DFT results

GeSb2Se4, sheet, -2% uniaxial strain in its plane, at right angles to a shortest lattice vector; HSEsol; theoretical lowest direct bandgap: 0.622 eV
Sn3SiO8 (space group C2/m, No. 12); GGA-PBE (remark: doubtful); theoretical lowest direct bandgap: 1.161 eV
Al4GaP5 (space group Imm2, No. 44), under uniaxial strain of +0.5% in the [010] direction; PBE0@PBE; theoretical lowest direct bandgap: 2.946 eV
PtTe2, sheet; GGA-PBEsol; theoretical lowest direct bandgap: 1.061 eV
Na3As (space group P6_3/mmc, No. 194); GGA-PBEsol (remark: doubtful: the gap is so narrow that the bands may be crossed or inverted); theoretical lowest direct bandgap: 0.062 eV
normal spinel Ga2MgO4, biaxially strained by +4.5% in the (001) plane; PBE0@PBE; theoretical lowest direct bandgap: 5.590 eV
2H-AlP; PBE+D3(BJ); theoretical lowest direct bandgap: 2.465 eV [measured: AlP (F-43m): smallest direct gap = 3.6 eV (298 K)]
Al2ScN3 (space group Cm, No. 8); GLLB-SC; theoretical lowest direct bandgap: 5.856 eV